r2SCAN+rVV10 predicts that Be-substituted polar orthorhombic ZrO2 with Be on 3.12% of cation sites and 1.56% of the O sites vacant to compensate it ((111) growth plane, -2% biaxial strain, disorder represented by a single quasi-random Zr31BeO63 supercell) (remark: not checked against measurements) has a mean static permittivity (at fixed strain) of 23.6, a static permittivity normal to the film (at fixed strain) of 25.4, a mean optical permittivity of 4.99, a static permittivity along the long axis a (at fixed strain) of 20.2, a static permittivity along b (at fixed strain) of 24.6 and a static permittivity along the polar axis c (at fixed strain) of 26.0.

r2SCAN+rVV10 gives tricarbonyl(1,3-cyclohexadiene)ruthenium adsorbed on a full inhibitor layer of acetic acid (bound by AcOH + OH* → C2H3O2* + H2O; 0.7 per nm²) on methylated amorphous SiO2 with 2.8 × 10¹⁴ Si-CH3/cm² and 1.4 × 10¹⁴ OH/cm² (SiOCH model) (surface cell area 1.45 nm²) (remark: one patch of a glass that a learned potential made; the slab may have a lower form) a shortest distance from the molecule's H to the surface's Si of 2.84 Å, a height of the precursor's Ru above the undisturbed layer's top heavy atom of 0.7 Å and a net Bader charge of the adsorbed molecule of 0.00 e.

HSE06 on r2SCAN geometries predicts that an O atom (bonded to 3 In and 1 Ga at 1.88 to 2.64 Å) in amorphous InGaZnO4 of low density (4.75 g/cm³) (defect-free, quenched sample 6) (remark: such values missed their lab check; a learned potential made the glass) has a quadrupole coupling C_Q of ¹⁷O of 1.38 MHz.

RPBE//rev-vdW-DF2 gives the reaction Ru(acac)2(CO)2* → Ru(CH3C(O)CHC(CH2)O)(acac)(CO)2* + H* on Ru(0001) precovered with 1.9 acac per nm² (1.59 nm² cell, acac: acetylacetonate) (remark: any barrier to entering the layer is left out) an energy of the transition state relative to the gas-phase reactant of 2.43 eV.

r²SCAN predicts that the Ga–vacancy pair moving on the Ta sublattice in theta-NTa (path: the lowest for long-range travel within one plane) (remark: a rival form or path lies close; not checked against measurements) has a migration volume (positive if pressure raises the barrier) of 4.1 Å³, a slope of the migration barrier with tensile biaxial strain in the (001) plane of -98 meV/%, a slope of the migration barrier with tensile strain under uniaxial stress along [100] (minimum over orientations) of -57 meV/% and a slope of the migration barrier with tensile strain under uniaxial stress along [100] (maximum over orientations) of 9 meV/%.

RPBE-D3(0) on r2SCAN+rVV10 geometries predicts that a lone B atom on a substrate-free pristine SiO2 bilayer with a hexagonal lattice (at its deepest site) has a net spin moment of 1 μB.

r²SCAN predicts that the point defect Cl_{i} in cubic Ir [Fm-3m] (energetically favored site, chlorine surrounded by 4 Ir, supplied by HCl decomposition giving off H2) (remark: not checked against measurements; the small cell strains the interstitial, raising its energy) has a solution energy (without zero-point energy) of 9.24 eV and a solution energy (with zero-point energy) of 9.28 eV.

r²SCAN predicts that substitutional carbon on the silicon site in the vicinity of the polar-face 4H-SiC/SiO2 interface (3.8 Å into the 4H-SiC from interface 2, the C face, (000-1), of 4H-SiC against SiO2, at a site bonded to 4 C, Fermi level at the VBM of 4H-SiC, against graphite and Si) (remark: one site in one model; its depth differs with its charge; not checked against measurements) has a formation energy (charge +1) of 4.44 eV.